{"compound": "V_O + H + F near the a-SiO2/a-InGaZnO4 interface (model 2)", "system": "1.7 Å deep in a-SiO2, measured from interface 1", "method": "r²SCAN", "remark": "one site in one model; the defect moves or rebonds away from this site; the same calculation in HSE06 missed its lab check", "trap energy E_T − E_V for the +2/0 transition, with respect to the a-InGaZnO4 valence band [eV]": 0.80}
{"compound": "oxygen vacancy with 2 incorporated hydrogen atoms near the interface of amorphous Al2O3 on amorphous InGaZnO4", "system": "1.2 Å deep in a-Al2O3, measured from interface 1", "method": "TASK", "remark": "one site in one model; a metastable level in HSE06; the passivant doesn't stay bonded at the defect; includes a wider rearrangement of the stack; its depth differs with its charge; the same calculation in HSE06 missed its lab check", "trap energy E_T − E_V for the +3/+2 transition, with respect to the a-InGaZnO4 valence band [eV]": 1.01}